Computed values

Sr3CoNbN4 (#14) by r²SCAN -> ρ 5.06 g/cc, energy relative to competing phases 112 meV/atom, atomisation energy per atom 4.91 eV atom⁻¹